DFT results

| compound | space group | case | lab value | functional | remark | bulk modulus [GPa] |
|---|---|---|---|---|---|---|
| SrAu$_2$ | P6/mmm, #191 | - | - | PBEsol | - | 60 |
| SrAgAl | P$\bar{6}$2m, #189 | on the lattice of SrAgIn | - | PBEsol | - | 30 |
| Rb$_5$RhTeO$_2$ | P4/mmm, #123 | - | - | SevenNet-l3i5+D3(BJ) (machine-learned potential) | - | 19 |
| C$_3$H$_3$BrN$_2$O$_3$ | P2$_1$/m, #11 | - | - | rVV10 | - | 14 |
| BeCd3S4 | P-43m | - | - | PBEsol | - | 69 |
| NaScAsH | P63mc | - | - | PBEsol | - | 44 |
| In2BiSe | Fd-3m | - | - | PET-OMat-S (machine-learned potential) | - | 42 |
| AgTlSiSe$_4$ | I$\bar{4}$, #82 | - | - | PET-OMAD-S (machine-learned potential) | - | 31 |
| NiVSb$_2$ | P6$_3$/mmc, #194 | - | - | MACE-MPA-0 (machine-learned potential) | - | 89 |
| Al5Sb3Se3 | Pmm2 | - | - | SevenNet-l3i5 (machine-learned potential) | - | 32 |
| Ca$_4$SbSe$_2$Cl | I4/mmm, #139 | on the lattice of Ca4AsSe2Cl | - | PBEsol | - | 54 |
| CoPtNi$_2$ | P4/mmm, #123 | - | - | EAM (force field) | - | 204 |
| K$_2$Ga$_2$IBr$_5$ | P1, #1 | - | - | r2SCAN | - | 12 |
| La$_3$NiO | Pm$\bar{3}$m, #221 | - | - | MACE-MPA-0 (machine-learned potential) | - | 70 |
| La3Se4 | R-3m | - | - | rVV10 | - | 35 |
| GaBPAs | R3m | - | - | optB88-vdW | - | 90 |
| Sc$_4$RhCu$_2$In | R$\bar{3}$m, #166 | - | - | PET-OMat-S (machine-learned potential) | - | 90 |
| LaAuS2 | Pc | - | - | MACE-MPA-0+D3(BJ) (machine-learned potential) | - | 24 |
| ferroelectric orthorhombic hafnia | - | - | HfO2 (PbCl2 type, Pnma): bulk modulus 340 GPa | PET-OMat-S (machine-learned potential) | - | 206 |
| cubic CsCdCl3 | Pm-3m | - | - | LDA | - | 42 |
| Mg$_3$HfTi$_2$Pt$_6$ | Cmmm, #65 | - | - | MACE-MPA-0 (machine-learned potential) | doubtful: it relaxed to a cell whose proportions differ from the given one's by over 8% | 113 |
| Pu$_2$InSi | P4/mmm, #123 | - | - | PET-OMat-S (machine-learned potential) | not the ground state | 60 |
| ZrNbN | P4/nmm, #129 | - | - | HSE06 | - | 220 |
| YGaCl$_6$ | R$\bar{3}$, #148 | on the lattice of BiGaCl6 | - | HSE06 | - | 20 |